Computed values

MnNiSn (space group F-43m, no. 216) by r²SCAN (remark: metallic, and in good metals electrons carry most of the heat) → ratio of bulk to shear moduli (K/G) 2.30, speed of sound (longitudinal) 4.62 km/s, transverse sound velocity 2.43 km/s, Debye sound velocity v_D 2.71 km/s, Θ_D 314 K, minimum lattice contribution to the thermal conductivity 0.79 W m-1 K-1
NiIr4 (space group R-3m, no. 166) by r²SCAN (remark: metallic, and in good metals electrons carry most of the heat) → ratio of bulk to shear moduli (K/G) 1.67, speed of sound (longitudinal) 5.46 km/s, transverse sound velocity 3.15 km/s, Debye sound velocity v_D 3.50 km/s, Θ_D 436 K, minimum lattice contribution to the thermal conductivity 1.1 W m-1 K-1
Mn2S3 (dimanganese trisulfide) (space group R-3, no. 148) by r²SCAN (remark: metallic, and in good metals electrons carry most of the heat) → ratio of bulk to shear moduli (K/G) 1.69, speed of sound (longitudinal) 4.92 km/s, transverse sound velocity 2.83 km/s, Debye sound velocity v_D 3.14 km/s, Θ_D 354 K, minimum lattice contribution to the thermal conductivity 0.84 W m-1 K-1
La2RhCu (space group Amm2, no. 38) by r²SCAN (remark: metallic, and in good metals electrons carry most of the heat) → ratio of bulk to shear moduli (K/G) 4.16, speed of sound (longitudinal) 3.42 km/s, transverse sound velocity 1.46 km/s, Debye sound velocity v_D 1.65 km/s, Θ_D 170 K, minimum lattice contribution to the thermal conductivity 0.42 W m-1 K-1
BaPd3Pt2 (space group P6/mmm, no. 191) by r²SCAN (remark: metallic, and in good metals electrons carry most of the heat) → ratio of bulk to shear moduli (K/G) 2.72, speed of sound (longitudinal) 3.96 km/s, transverse sound velocity 1.97 km/s, Debye sound velocity v_D 2.21 km/s, Θ_D 244 K, minimum lattice contribution to the thermal conductivity 0.61 W m-1 K-1
VWSi4 (space group C2/m, no. 12) by r²SCAN (remark: metallic, and in good metals electrons carry most of the heat) → ratio of bulk to shear moduli (K/G) 1.20, speed of sound (longitudinal) 7.73 km/s, transverse sound velocity 4.86 km/s, Debye sound velocity v_D 5.35 km/s, Θ_D 677 K, minimum lattice contribution to the thermal conductivity 1.8 W m-1 K-1
Ca2Ag5Al5 (space group Pmmm, no. 47) by r²SCAN (remark: metallic, and in good metals electrons carry most of the heat) → ratio of bulk to shear moduli (K/G) 1.68, speed of sound (longitudinal) 5.17 km/s, transverse sound velocity 2.98 km/s, Debye sound velocity v_D 3.31 km/s, Θ_D 367 K, minimum lattice contribution to the thermal conductivity 0.86 W m-1 K-1
Hf4Ag3Au (space group P4mm) by r²SCAN (remark: metallic, and in good metals electrons carry most of the heat) → ratio of bulk to shear moduli (K/G) 2.34, speed of sound (longitudinal) 3.98 km/s, transverse sound velocity 2.08 km/s, Debye sound velocity v_D 2.32 km/s, Θ_D 258 K, minimum lattice contribution to the thermal conductivity 0.63 W m-1 K-1
Nb8O3(PO4)(P2O7)7 (space group P1, no. 1) by r²SCAN → ratio of bulk to shear moduli (K/G) 1.23, speed of sound (longitudinal) 5.50 km/s, transverse sound velocity 3.43 km/s, Debye sound velocity v_D 3.78 km/s, Θ_D 472 K, minimum lattice contribution to the thermal conductivity 1.2 W m-1 K-1
Ba2Pt4AuGa3 (space group P-4m2) by r²SCAN (remark: metallic, and in good metals electrons carry most of the heat) → ratio of bulk to shear moduli (K/G) 6.25, speed of sound (longitudinal) 3.25 km/s, transverse sound velocity 1.18 km/s, Debye sound velocity v_D 1.34 km/s, Θ_D 144 K, minimum lattice contribution to the thermal conductivity 0.41 W m-1 K-1
CaYAgS3 (space group C2/m, no. 12) by r²SCAN → ratio of bulk to shear moduli (K/G) 2.24, speed of sound (longitudinal) 5.02 km/s, transverse sound velocity 2.65 km/s, Debye sound velocity v_D 2.97 km/s, Θ_D 315 K, minimum lattice contribution to the thermal conductivity 0.73 W m-1 K-1
Ti3FeRu2 (space group P4/mmm, no. 123) by r²SCAN (remark: metallic, and in good metals electrons carry most of the heat) → ratio of bulk to shear moduli (K/G) 1.85, speed of sound (longitudinal) 6.59 km/s, transverse sound velocity 3.69 km/s, Debye sound velocity v_D 4.11 km/s, Θ_D 508 K, minimum lattice contribution to the thermal conductivity 1.3 W m-1 K-1
Cs2MgCl4 (space group Pnma) by r²SCAN+rVV10 → ratio of bulk to shear moduli (K/G) 2.16, speed of sound (longitudinal) 2.79 km/s, transverse sound velocity 1.49 km/s, Debye sound velocity v_D 1.67 km/s, Θ_D 154 K, minimum lattice contribution to the thermal conductivity 0.31 W m-1 K-1
Na2CoGeO4 (space group Pmn21, no. 31) by r²SCAN+U → ratio of bulk to shear moduli (K/G) 4.97, speed of sound (longitudinal) 5.18 km/s, transverse sound velocity 2.06 km/s, Debye sound velocity v_D 2.34 km/s, Θ_D 294 K, minimum lattice contribution to the thermal conductivity 0.92 W m-1 K-1
C24H28N2 (space group P-1) by r²SCAN+rVV10 → ratio of bulk to shear moduli (K/G) 2.40, speed of sound (longitudinal) 3.80 km/s, transverse sound velocity 1.97 km/s, Debye sound velocity v_D 2.20 km/s, Θ_D 323 K, minimum lattice contribution to the thermal conductivity 1.0 W m-1 K-1
Ba6PdAg5 (space group Cmmm, no. 65) by r²SCAN (remark: metallic, and in good metals electrons carry most of the heat) → ratio of bulk to shear moduli (K/G) 2.33, speed of sound (longitudinal) 2.65 km/s, transverse sound velocity 1.38 km/s, Debye sound velocity v_D 1.55 km/s, Θ_D 144 K, minimum lattice contribution to the thermal conductivity 0.29 W m-1 K-1
Cs2NiF6 (space group Fm-3m) by r²SCAN+U → ratio of bulk to shear moduli (K/G) 2.59, speed of sound (longitudinal) 2.68 km/s, transverse sound velocity 1.35 km/s, Debye sound velocity v_D 1.52 km/s, Θ_D 168 K, minimum lattice contribution to the thermal conductivity 0.41 W m-1 K-1
BaIr4In6 (space group I-42m, no. 121) by r²SCAN (remark: metallic, and in good metals electrons carry most of the heat) → ratio of bulk to shear moduli (K/G) 3.39, speed of sound (longitudinal) 3.79 km/s, transverse sound velocity 1.74 km/s, Debye sound velocity v_D 1.97 km/s, Θ_D 207 K, minimum lattice contribution to the thermal conductivity 0.51 W m-1 K-1
YCo2Ga5 (space group Immm, no. 71) by r²SCAN (remark: metallic, and in good metals electrons carry most of the heat) → ratio of bulk to shear moduli (K/G) 2.35, speed of sound (longitudinal) 4.79 km/s, transverse sound velocity 2.49 km/s, Debye sound velocity v_D 2.79 km/s, Θ_D 330 K, minimum lattice contribution to the thermal conductivity 0.86 W m-1 K-1
Na2U2SiO8F2 (space group I41/amd, no. 141) by r²SCAN → ratio of bulk to shear moduli (K/G) 2.76, speed of sound (longitudinal) 4.65 km/s, transverse sound velocity 2.30 km/s, Debye sound velocity v_D 2.58 km/s, Θ_D 312 K, minimum lattice contribution to the thermal conductivity 0.85 W m-1 K-1
Sn4AsTe2S (space group P2/m) by r²SCAN+rVV10 (remark: metallic, and in good metals electrons carry most of the heat) → ratio of bulk to shear moduli (K/G) 2.14, speed of sound (longitudinal) 3.79 km/s, transverse sound velocity 2.03 km/s, Debye sound velocity v_D 2.27 km/s, Θ_D 225 K, minimum lattice contribution to the thermal conductivity 0.48 W m-1 K-1
Sc6IrIn5 (space group Immm, no. 71) by r²SCAN (remark: metallic, and in good metals electrons carry most of the heat) → ratio of bulk to shear moduli (K/G) 2.11, speed of sound (longitudinal) 4.34 km/s, transverse sound velocity 2.34 km/s, Debye sound velocity v_D 2.61 km/s, Θ_D 281 K, minimum lattice contribution to the thermal conductivity 0.65 W m-1 K-1
Sr3ZnBi (space group C2/m, no. 12) by r²SCAN+rVV10 (remark: metallic, and in good metals electrons carry most of the heat) → ratio of bulk to shear moduli (K/G) 2.07, speed of sound (longitudinal) 2.90 km/s, transverse sound velocity 1.57 km/s, Debye sound velocity v_D 1.76 km/s, Θ_D 156 K, minimum lattice contribution to the thermal conductivity 0.30 W m-1 K-1
PbFe(BO3)2 (space group R-3, no. 148) by r²SCAN+U → ratio of bulk to shear moduli (K/G) 2.07, speed of sound (longitudinal) 6.15 km/s, transverse sound velocity 3.33 km/s, Debye sound velocity v_D 3.72 km/s, Θ_D 501 K, minimum lattice contribution to the thermal conductivity 1.5 W m-1 K-1